Simulation summary

cubic zinc-blende AlN with 8.33% of the cations substituted by Ca and 4.17% by Ta, zero external stress, random alloy modelled by one Al₄₂Ca₄Ta₂N₄₈ SQS by r²SCAN+rVV10 -> average effective coordination number of N 3.7, mean bond length around N 1.906 Å
the reaction COOH* → CO2* + H* on Ru(0001) precovered with 11.8 O per nm², 1.02 nm² cell by harmonic transition-state theory on RPBE//rev-vdW-DF2 -> log10 of the rate constant of the forward reaction in s⁻¹ at 200 °C -1.2, log10 of the rate constant of the forward reaction in s⁻¹ at 300 °C 1.2, log10 of the rate constant of the forward reaction in s⁻¹ at 400 °C 3.0, lg(k_rev/s⁻¹) at 300 °C, site-normalised, unit coverages -8.6
an isolated pair of neutral Si and Sb atoms, lowest electronic state found, relative to the separate atoms by scalar-relativistic Hartree-Fock (remark: not checked against measurements) -> two-body interaction energy at 1.3 Å separation 37.24 eV, two-body interaction energy at 1.4 Å separation 25.38 eV, two-body interaction energy at 1.5 Å separation 16.95 eV, two-body interaction energy at 1.6 Å separation 10.95 eV, two-body interaction energy at 1.8 Å separation 3.880 eV, two-body interaction energy at 2 Å separation 0.844 eV
amorphous SiO₂ with a surface OH density of 4.1 nm⁻², Ga atom (in a molecule with no bond to the surface; bonded to 3 C) of intact adsorbed GaMe3, θ = 0.69 nm⁻² by r²SCAN on r²SCAN+rVV10 geometries (remark: one small patch, and a learned potential made the glass; the surface is metastable, as it has a lower form) -> Bader charge on Ga in the ground state 1.32 e, Bader atomic charge q(Ga) in the core-hole final state, hole charge counted 1.60 e, Bader electrons gained by the adsorbate upon core-hole creation (overestimates the charge transfer) 0.11
amorphous InGaZnO4 (cooled at 3 K/ps), In atom (neighbours O at 2.10, 2.11, 2.19, 2.26, 2.32 and 2.51 Å; nearest metal Ga at 3.22 Å; 4.41 Å from the defect) at interstitial H (charge 0; as H on metal; nearest metals Zn at 1.7 Å, Zn at 1.8 Å, Ga at 2.9 Å, Zn at 3.4 Å and Zn at 3.5 Å) by r²SCAN (remark: a learned potential made the glass; this form is never the stable one in HSE06) -> N_s↑ − N_s↓ in the atom's PAW sphere -0.003 electrons, p-projected spin density integrated over the atomic PAW sphere -0.001 electrons, d-projected spin population within the atomic PAW sphere 0.003 electrons
vitreous Si₃N₄, reaction Si-N + H2S → Si-SH + H-N of one molecule with one Si-N bond, one bond selected for low E_TS, r = 1.82 Å, CN(attacked Si) = 4 N, CN(leaving N) = 3 Si, θ(Si–N–Si) = 90° and 134° relative to the bond by transition-state theory on r²SCAN+rVV10 (remark: not checked against measurements; a learned potential made the glass; other bonds change too; the highest of 2 saddles; no tunnelling or back reaction) -> log10 per-bond rate (s⁻¹, equilibrated with 1 bar of gas, 400 °C) -21.1, log10 per-bond rate (s⁻¹, equilibrated with 1 bar of gas, 900 °C) -10.1
monoclinic (P21/c) HfO2 with Dy on 12.5% of the cation sites and compensating vacancies on 3.12% of the O sites, stress-free, one quasi-random Hf28Dy4O62 cell by r²SCAN (remark: not checked against measurements) -> relative energy (polar Pca2_1 phase = 0) -34.1 meV per formula unit
neutral I atom interacting with a neutral Bi atom in vacuum, lowest state found, V(r)/(Z_1Z_2e²/4πε_0r) by scalar-relativistic r²SCAN (remark: not checked against measurements; lacks spin-orbit coupling, which matters here) -> screening function at an interatomic distance of 1.2 Å 0.00320, screening function at an interatomic distance of 1.3 Å 0.00233, screening function at an interatomic distance of 1.4 Å 0.00171, screening function at an interatomic distance of 1.5 Å 0.00125, screening function at an interatomic distance of 1.6 Å 0.000913, screening function at an interatomic distance of 1.8 Å 0.000456
antiparallel bilayer of MoS2 sliding from AbA BaB to AbA CbC stacking, bottom-up stacking notation, uppercase anions by rev-vdW-DF2 (remark: not checked against measurements) -> lattice constant (fixed at the monolayer value) 3.163 Å
the reaction MoOCl4* + SiH3* → MoOCl3* + SiH3Cl* on Mo(321) by optB88-vdW//rev-vdW-DF2 (remark: the same calculation in rev-vdW-DF2 missed its lab check; only an estimate, as no saddle converged; further bonds break past the saddle) -> barrier height from the separately adsorbed reactants 0.64 eV
OH/H-terminated Si(100)-(2×1) (one of each per dimer, all OH on the same side of the dimer row), reaction Si-H* + Ru(EtCp)2 → Si-Ru(EtCp)* + EtCpH (Ru(EtCp)2 = bis(ethylcyclopentadienyl)ruthenium) at a full inhibitor layer of (dimethylamino)trimethylsilane (bound by SiMe3(NMe2) + H* → SiC3H9* + C2H7N; 3.4 per nm²), A = 1.18 nm², P = 10 Pa by transition-state theory on r²SCAN+rVV10 (remark: not checked against measurements; crowded by its periodic images; from a constrained structure, not a true saddle; with estimated vibrations) -> lg(A/s⁻¹) for the forward reaction of the adsorbed reactant, T = 250 °C 11.1, log10 of the rate constant from the adsorbed state in s⁻¹ at 250 °C -63.9
A-lanthanum(III) oxide, La-site vacancy (VLa), charge 0, spin 1/2, about C1 symmetry, nucleus: La with 7 O at 2.28 to 2.79 Å, 2.63 Å from the atom with the most spin by HSE06 (remark: a lower, rearranged state exists; the state is in doubt; the isotropic part lacks core polarization) -> smallest-magnitude principal value of the ¹³⁹La hyperfine tensor -8.08 MHz, lanthanum-139 principal hyperfine constant A_2 (second largest in magnitude) -9.63 MHz, largest-magnitude principal value of the HFC tensor A(¹³⁹La) -9.86 MHz
monoclinic HfO2 (P21/c), Nb on Hf's site next to interstitial H, charge +1, C1 symmetry, local vibrational mode: the 2nd highest of 2, a bend or wag of H across its bond to O by RPBE at r²SCAN's lattice -> harmonic vibrational frequency 933 cm^-1
hydrogen-terminated 4H-SiC(0001̄) surface with bilayer-high steps, band of the antisymmetric deformation of SiH3 bonded to Si (2 modes per cell) at the reacting site after the step SiH2(g) + H* → SiH3* (at a surface Si atom at a step's edge; with very narrow terraces), cell area 2.6 nm² by rev-vdW-DF2 (remark: the product may have lower forms) -> intensity-weighted average harmonic wavenumber 913 cm^-1
conversion of adsorbed Rh(CH₂CHCH₂)(CO)₂ and adsorbed oxygen into adsorbed Rh(CH₂CHCH)(CO)₂ and adsorbed OH on Rh(211) by optB88-vdW//rev-vdW-DF2 (remark: the same calculation in rev-vdW-DF2 missed its lab check) -> barrier height from the separately adsorbed reactants 1.52 eV
one Mo atom on free-standing monolayer 1H-MoSe2 with one Mo vacancy by RPBE on r²SCAN+rVV10 geometries (remark: the same calculation in r2SCAN+rVV10 missed its lab check) -> E_b at the lowest-energy site, relative to the free atom (positive = bound) 11.39 eV, E_TS (through-sheet penetration, free atom = 0) -3.78 eV, ΔE at the most stable site, relative to an adatom on the defect-free sheet -10.92 eV, saddle-point energy for permeation through the sheet, relative to an adatom on the pristine sheet -3.31 eV
pristine Co(0001), reaction CoCp2 → Co(C5H5)* + C5H5* (CoCp2 = bis(cyclopentadienyl)cobalt) at a full inhibitor layer of bis(dimethylamino)dimethylsilane (bound by SiMe2(NMe2)2 → SiC6H17N2* + ½ H2; 0.7 per nm²), A = 1.47 nm², P = 10 Pa by transition-state theory on optB88-vdW//r²SCAN+rVV10 (remark: not checked against measurements; from a constrained structure, not a true saddle; the inhibitors move aside, over an unknown barrier; with estimated vibrations) -> log10 of the rate constant from the adsorbed state in s⁻¹ at 250 °C 0.1
gaseous ZrH(NHMe)3, name: hydridotris(methylamido)zirconium by ωB97X-D3(BJ) -> center–ligand internuclear distance R(Zr–H) 1.892 Å, center–ligand internuclear distance R(Zr–N) 2.027 Å, H–Zr–N angle 106 degrees, ∠N–Zr–N 113 degrees
gas-phase dissociation GeMe2I → GeMeI + CH3 by r²SCAN-D4//ωB97X-D3(BJ) (remark: not checked against measurements) -> BDE at 0 K 1.73 eV
the gas-phase dissociation SiFBrI → SiFBr + I by r²SCAN-D4//ωB97X-D3(BJ) (remark: not checked against measurements) -> BDE at 0 K 1.64 eV
vapor-phase conversion of WF₆ and Al(CH₃)₂Cl into WClF₅ and Al(CH₃)₂F by exchange of ligands by PBE0-D3(BJ)//ωB97X-D3(BJ) (remark: not checked against measurements) -> Δ_rH(298 K) 15.0 kJ mol⁻¹
Si(CH₃)₂(CHCH₂)(ads) → Si(CH₃)₂(ads) + CH₂CH(ads) on Al-terminated theta-CuAl₂(001) by rev-vdW-DF2 -> breaking C-Si bond distance at the TS 2.53 Å, magnitude of the TS imaginary frequency with the slab atoms held fixed 46 cm^-1, net Bader charge on the adsorbate in the activated complex -2.23 e, zero-point energy correction to the forward activation energy -0.05 eV
SiGe (F-43m) with In on 1.56% of the Ge sites (3.7×10²⁰ cm⁻³), ordered alloy, periodic array of neutral dopants, at the undoped r2SCAN lattice, no spin-orbit coupling by TASK on r²SCAN geometries (remark: the same calculation in HSE06 missed its lab check) -> hole Drude effective mass 0.289 m_e, unscreened plasma frequency 1.32 eV
gaseous Si(NH2)3, name: triamidosilicon by binary-encounter-Bethe (BEB) theory on Hartree-Fock orbitals with an ωB97M-V threshold (remark: not checked against measurements) -> maximum total electron-impact ionization cross section 11.0 Å², electron energy at the ionization cross section maximum 74 eV
gas-phase ligand exchange via proton transfer TiBr₄ + HN(CH₃)₂ → Ti(N(CH₃)₂)Br₃ + HBr by PW6B95-D3(BJ)//ωB97X-D3(BJ) (remark: the same calculation in ωB97M-V missed its lab check on transition metals' reaction enthalpies) -> Δ_rH(298 K) 30.8 kJ mol⁻¹
Yb-doped polar orthorhombic HfO₂ (Pca2₁) with Yb on 6.25% of cation sites and charge-compensating vacancies on 1.56% of O sites, cell and ions relaxed to zero stress, single Hf₃₀Yb₂O₆₃ SQS cell, single-domain state, 1 along the long axis, 3 along P measured from the fluorite phase by r²SCAN (remark: not checked against measurements) -> stiffness tensor element c11 371 GPa, stiffness tensor element c22 399 GPa, stiffness tensor element c33 399 GPa, stiffness tensor element c23 130 GPa, stiffness tensor element c13 111 GPa, stiffness tensor element c12 145 GPa
isolated slab with 6 metal-atom layers built from bulk antipolar Pbca ZrO₂ in the (100) orientation, indexed with a = 10.1 Å, b = 5.3 Å, c = 5.1 Å, (2×1) surface cell, unpassivated by r²SCAN+rVV10 (remark: this method missed its lab check) -> interlayer relaxation between cation layers 1 and 2 relative to the bulk (numbered from the surface, averaged over both faces) 2.9 %, interlayer relaxation between cation layers 2 and 3 relative to the bulk (numbered from the surface, averaged over both faces) 0.0 %, interlayer relaxation between cation layers 3 and 4 relative to the bulk (numbered from the surface, averaged over both faces) 0.2 %
TiN(111), with a full layer of O in the places of the next N, and H on one O in three, C atom (in C4H12N, which has no bond to the surface; bonded to 2 H, N and C) of reacted BuNH2 (turned into C4H12N (with H from the slab, with no bond to the surface)), coverage 1.08 per nm² by r²SCAN on r²SCAN+rVV10 geometries (remark: an idealized termination; other products may be lower; a charge-transfer final state, so the main line may lie higher) -> Bader atomic charge q(C) in the core-hole final state, hole charge counted -0.81 e, Bader electrons gained by the adsorbate upon core-hole creation (overestimates the charge transfer) 0.72
α-Al2O3 (R-3c), C on O's site next to interstitial H, in its lowest form at each charge by r²SCAN (remark: not checked against measurements) -> algebraically smallest eigenvalue of P_ij, the elastic dipole tensor, in the -1 charge state with E_F at the valence-band edge (positive if the crystal expands) 6.4 eV, elastic dipole tensor, middle principal component, q = -1, E_F at VBM, positive if the defect expands the lattice 15.1 eV, largest principal value of the elastic dipole tensor in charge state -1 with the Fermi level at the VBM (positive for lattice expansion) 17.4 eV
uncovered (110) surface of SnO₂ in the rutile structure, reaction Sn* + 2 Al(CH3)3(g) → [2 Al in Sn's place, with 2 CH3 adsorbed]* + Sn(CH3)4(g) at a top Sn atom (originally bonded to 5 O), 1.29 nm² surface cell by RPBE//r²SCAN+rVV10 (remark: not checked against measurements; a state may be metastable; sensitive to the slab's thickness) -> reaction energy for the conversion step -6.31 eV
activated complex in the gas-phase protolytic reaction between AlH(CH₃)₂ and N₂H₄ that yields AlH(NH₂NH)(CH₃) and CH₄, singlet-state reaction by ωB97X-D3(BJ) -> modulus of the imaginary frequency ω‡ 1495 cm^-1, length of the extra aluminum-hydrogen bond connecting the two reaction partners 1.79 Å, Mayer bond order of the extra aluminum–hydrogen bond connecting the two reactant fragments 0.18, Hirshfeld partial charge summed over the first reactant's atoms -0.02 e
single adatom of Mo on Cu(111) with one quarter of its top-layer sites taken by Sb by transition-state theory on r²SCAN+rVV10 (remark: not checked against measurements; functionals disagree on its spin; the added element's arrangement is assumed) -> hop frequency per pathway in the easiest direction at 25 °C 1.5e+09 s⁻¹, hop frequency per pathway in the easiest direction at 100 °C 6.2e+09 s⁻¹, hop frequency per pathway in the easiest direction at 250 °C 3e+10 s⁻¹, hop frequency per pathway in the easiest direction at 400 °C 7.3e+10 s⁻¹